Relaxed structures from a DFT study of the gas-phase protolysis AlH(CH3)2 + CH3C(O)OH → AlH(CH3C(O)O)(CH3) + CH4

They can include metastable forms and fragments. Learned potentials proposed many of the starting structures.

A free molecule (1 Al, 3 C, 7 H and 2 O atoms, singlet), relaxed in ωB97X-D3(BJ):
13
pbc="F F F"
Al -1.315 0.077 0.286
C -1.832 1.388 -1.05
H -2.266 2.288 -0.582
H -0.977 1.715 -1.665
H -2.598 0.984 -1.734
C 2.257 -1.036 0.531
H 2.57 -1.554 -0.385
H 2.31 -1.747 1.37
H 2.916 -0.188 0.755
C 0.84 -0.576 0.41
O 0.396 0.421 1.075
O -0.004 -1.174 -0.338
H -2.299 -0.598 1.326

The reactants' complex (1 Al, 4 C, 11 H and 2 O atoms, singlet), relaxed in ωB97X-D3(BJ):
18
pbc="F F F"
Al 0.654 -0.118 -1.16
C 2.586 0.082 -0.897
H 3.073 -0.877 -0.652
H 2.823 0.789 -0.083
H 3.078 0.467 -1.808
C -0.32 1.63 -1.333
H -0.1 2.379 -0.553
H 0.148 2.021 -2.257
H -1.403 1.681 -1.561
H 0.074 -1.257 -2.129
C -1.463 -1.411 2.33
H -2.167 -2.193 2.002
H -0.594 -1.885 2.801
H -1.991 -0.755 3.035
C -1.034 -0.642 1.121
O 0.053 -0.84 0.568
O -1.904 0.233 0.68
H -1.515 0.699 -0.107
